Computed values

compound & symmetry & case & method & remark & result \\
\hline
hexagonal Sc$_4$GaC$_2$Sb & P$\bar{6}$m2, #187 & - & r²SCAN+rVV10 & - & density of states N(E) averaged over approximately E$_F$ ± 0.2 eV 0.244 states/eV per atom \\
tetragonal intermetallic Sc$_3$CoPt$_2$ & P4/mmm, #123 & at 12 GPa & LDA (VWN) & - & density of states N(E) averaged over approximately E$_F$ ± 0.2 eV 0.649 states/eV per atom; spin polarisation in the vicinity of the Fermi level -2.60 % \\
tetragonal intermetallic MoPt$_5$Cu$_4$ & P4/mmm, #123 & under biaxial strain of -1% in the (001) plane & r2SCAN & - & density of states N(E) averaged over approximately E$_F$ ± 0.2 eV 0.689 states/eV per atom; strain energy per atom 2.159 meV/atom; ⟨σ$_∥$⟩ (tension positive) -2.526 GPa \\
orthorhombic intermetallic HfRh$_5$ & Cmmm, #65 & under biaxial strain of -1.5% in the (100) plane & vdW-DF-cx & - & density of states N(E) averaged over approximately E$_F$ ± 0.2 eV 1.139 states/eV per atom \\
tetragonal Sr$_2$HfNbSe$_6$ (strontium hafnium niobium selenide) & P4/mmm, #123 & - & PBEsol & - & density of states N(E) averaged over approximately E$_F$ ± 0.2 eV 0.318 states/eV per atom \\
orthorhombic intermetallic Ta$_3$Rh$_5$ & Cmmm, #65 & - & PBEsol & - & density of states N(E) averaged over approximately E$_F$ ± 0.2 eV 0.843 states/eV per atom \\
Ti4FeAu & P4/mmm & - & OFR2 & - & density of states N(E) averaged over approximately E$_F$ ± 0.2 eV 0.589 states/eV per atom \\
cubic intermetallic ScNi$_2$ & Fd$\bar{3}$m, #227 & at 2.5 GPa & LDA (VWN) & - & density of states N(E) averaged over approximately E$_F$ ± 0.2 eV 0.708 states/eV per atom \\
hexagonal intermetallic HfCuIn & P$\bar{6}$2m, #189 & +1.5% equibiaxial strain in (0001), other strain components zero & BLYP & - & density of states N(E) averaged over approximately E$_F$ ± 0.2 eV 0.463 states/eV per atom; strain energy per atom 5.754 meV/atom; ⟨σ$_∥$⟩ (tension positive) 3.086 GPa \\
orthorhombic intermetallic Mn$_5$Ru & Amm2, #38 & - & r2SCAN & - & density of states N(E) averaged over approximately E$_F$ ± 0.2 eV 1.197 states/eV per atom \\
monoclinic Sn$_2$Cd$_3$Se$_2$Te$_3$ & C2/m, #12 & cell parameters taken from Sn$_2$Ge$_3$Se$_2$Te$_3$ & r2SCAN & - & density of states N(E) averaged over approximately E$_F$ ± 0.2 eV 0.086 states/eV per atom \\
CrMg6 & Fm-3m & - & LDA & not the ground state & density of states N(E) averaged over approximately E$_F$ ± 0.2 eV 0.641 states/eV per atom; max. atomic spin moment m$_s$ 3.378 μ_B \\